With r2SCAN+rVV10, we obtain for ZrNHCl₂ (space group Pnma) a mean atomic volume of 19 Å3/atom.